Cl<sub>6</sub>GeKTl in F-43m, no. 216 | r²SCAN | conduction-band effective mass 0.50 m₀
ClCs<sub>2</sub>I<sub>3</sub>Mg in Immm, no. 71 | GGA-PBEsol | V/N 40.1 Å³ per atom
MoSSe in Cm, no. 8, (100) in-plane biaxial strain of +1.5% | rVV10 | total energy per atom referenced to zero strain 5.955 meV per atom | average in-plane stress (tensile positive) 3.136 GPa
AlCTi<sub>3</sub> in Pm-3m, no. 221 | OFR2 | V/N 14.3 Å³ per atom
Hf<sub>2</sub>Se<sub>6</sub>Zr in Cm, no. 8 | vdW-DF2 | calculated bandgap 0.62 eV
CdMgTe<sub>3</sub>Zn in R3m, no. 160 | HSE | calculated minimum direct band gap 1.928 eV
TiW3 in Fm-3m | PET-OMAD-S (machine-learned potential) (remark: without LO-TO splitting) | highest phonon wavenumber at q = 0 (without LO–TO splitting) 283 1/cm
Li<sub>2</sub>Nb<sub>5</sub>O<sub>16</sub>Ta in P1, no. 1 | r²SCAN | hole conductivity effective mass (directional harmonic mean) 1.953 m₀ | largest normal-mode wavenumber at the simulation cell's Brillouin-zone center 894.3 1/cm | enthalpy of mixing ΔH<sub>mix</sub> from the C2/c end members LiTa<sub>3</sub>O<sub>8</sub> and LiNb<sub>3</sub>O<sub>8</sub> 1.970 meV per atom